GGA-PBEsol run on TaGe2 (Fddd), (001) surface, 6.7 Å film finished: mean distance to the nearest neighbour = 2.661 Å, distance between the film's outermost nuclei = 4.785 Å, shortest distance between two atoms = 2.568 Å
GGA-PBE run on L10 AgAu(101) slab (P4/mmm, #123), 7.2 Å film finished: mean distance to the nearest neighbour = 2.916 Å, distance between the film's outermost nuclei = 4.809 Å, shortest distance between two atoms = 2.912 Å
GGA-PBEsol run on D022 Al3V(100) slab, 3.7 Å film finished: mean distance to the nearest neighbour = 2.635 Å, distance between the film's outermost nuclei = 1.919 Å, shortest distance between two atoms = 2.584 Å
PBE+D3(BJ) run on SnSiS2Te2 (Pm), sheet, 3 layers finished: mean distance to the nearest neighbour = 2.514 Å, height between the outermost atoms = 15.83 Å, mean spacing of the layers = 6.290 Å
GGA-PBE run on orthorhombic ordered WGe0.5Si1.5(010) slab (Amm2, #38), 4.6 Å film finished: mean distance to the nearest neighbour = 2.571 Å, distance between the film's outermost nuclei = 3.215 Å, shortest distance between two atoms = 2.535 Å
GGA-PBEsol run on rhombohedral ordered Hg0.6Zn0.4Se0.2Te0.8(11-20) slab (R3m, #160), 6.6 Å film finished: mean distance to the nearest neighbour = 2.620 Å, distance between the film's outermost nuclei = 5.065 Å, shortest distance between two atoms = 2.420 Å
GGA-PBE run on tetragonal Sc2Co intermetallic (I4/mcm, #140), (101) slab, 10.5 Å film finished: mean distance to the nearest neighbour = 2.571 Å, distance between the film's outermost nuclei = 8.931 Å, shortest distance between two atoms = 2.427 Å
GGA-PBEsol run on VCoCu (Imm2), (010) surface, 3.5 Å film finished: mean distance to the nearest neighbour = 2.336 Å, distance between the film's outermost nuclei = 2.420 Å, shortest distance between two atoms = 2.281 Å
r²SCAN run on hexagonal BaAgAs (barium silver arsenide) (P63/mmc, #194), (11-20) slab, 6.8 Å film finished: mean distance to the nearest neighbour = 2.809 Å, distance between the film's outermost nuclei = 4.796 Å, shortest distance between two atoms = 2.544 Å
r²SCAN run on PbSnTe2 (P4/mmm), (110) surface, 6.4 Å film finished: mean distance to the nearest neighbour = 2.946 Å, distance between the film's outermost nuclei = 3.330 Å, shortest distance between two atoms = 2.894 Å
GGA-PBE run on orthorhombic CoPt2Ni intermetallic (Pmmm, #47), (110) slab, 8.7 Å film finished: mean distance to the nearest neighbour = 2.591 Å, distance between the film's outermost nuclei = 6.539 Å, shortest distance between two atoms = 2.537 Å
GGA-PBEsol run on monoclinic TaNb2P3 (tantalum niobium phosphide) (Cc, #9), (010) slab, 14.1 Å film finished: mean distance to the nearest neighbour = 2.475 Å, distance between the film's outermost nuclei = 13.11 Å, shortest distance between two atoms = 2.360 Å
GGA-PBE run on orthorhombic TiSi (titanium silicide) (Cmmm, #65), (100) slab, 7.3 Å film finished: mean distance to the nearest neighbour = 2.629 Å, distance between the film's outermost nuclei = 5.505 Å, shortest distance between two atoms = 2.595 Å
rev-vdW-DF2 run on GeSb2SeTe3 (R3m), sheet, 1 layer finished: mean distance to the nearest neighbour = 2.925 Å, height between the outermost atoms = 10.87 Å, lattice constant a = 4.180 Å
r2SCAN+D3(BJ) run on monoclinic WHfSe4 (tungsten hafnium selenide) (Cm, #8), atomically thin sheet, 1 layer finished: mean distance to the nearest neighbour = 2.575 Å, height between the outermost atoms = 3.452 Å, lattice constant a = 3.442 Å, lattice constant b = 6.064 Å
PBE+D3(BJ) run on monoclinic ordered BiSbSe1.5Te1.5 (Cm, #8), atomically thin sheet, 1 layer finished: mean distance to the nearest neighbour = 2.913 Å, height between the outermost atoms = 7.449 Å, lattice constant a = 4.176 Å, lattice constant b = 7.232 Å
GGA-PBEsol run on tetragonal Ti2CO2(100) slab (I-4m2, #119), 6.5 Å film finished: mean distance to the nearest neighbour = 1.826 Å, distance between the film's outermost nuclei = 5.707 Å, shortest distance between two atoms = 1.436 Å
GGA-PBEsol run on monoclinic Cd2ZnS3 (cadmium zinc sulfide) (C2, #5), (100) slab, 18.0 Å film finished: mean distance to the nearest neighbour = 2.371 Å, distance between the film's outermost nuclei = 16.45 Å, shortest distance between two atoms = 2.255 Å
GGA-PBEsol run on hexagonal Y2ScAlO6 (yttrium scandium aluminum oxide) (P-6m2, #187), (11-20) slab, 5.3 Å film finished: mean distance to the nearest neighbour = 1.961 Å, distance between the film's outermost nuclei = 3.598 Å, shortest distance between two atoms = 1.771 Å
GGA-PBEsol run on FeCoB2 (iron cobalt boride), (010)-oriented slab, about 8 Å thick (on the ordered crystal's own axes), with Mn for the outermost Fe finished: mean distance to the nearest neighbour = 1.917 Å, height between the outermost atoms = 6.913 Å, distance from a replaced site to the nearest atom of the rest of the film = 2.097 Å
GGA-PBE run on orthorhombic ordered Zr0.5Ti0.5GeSi(110) slab (F222, #22), 4.4 Å film finished: mean distance to the nearest neighbour = 2.566 Å, distance between the film's outermost nuclei = 2.972 Å, shortest distance between two atoms = 2.493 Å
GGA-PBE run on tetragonal CaCdF4 (calcium cadmium fluoride) (P4/mmm, #123), (101) slab, 12.7 Å film finished: mean distance to the nearest neighbour = 2.360 Å, distance between the film's outermost nuclei = 11.13 Å, shortest distance between two atoms = 2.346 Å
GGA-PBE run on orthorhombic ordered Mg0.5Zn0.5O(100) slab (Pmn21, #31), 9.9 Å film finished: mean distance to the nearest neighbour = 1.948 Å, distance between the film's outermost nuclei = 8.289 Å, shortest distance between two atoms = 1.889 Å
GGA-PBEsol run on ordered Sn0.75Ge0.25S1.25Se0.75, atomically thin sheet finished: mean distance to the nearest neighbour = 2.537 Å, height between the outermost atoms = 3.351 Å, lattice constant a = 3.646 Å, lattice constant b = 12.59 Å, mean distance from Sn to its 6 nearest neighbours = 2.613 Å, mean distance from Ge to its 6 nearest neighbours = 2.485 Å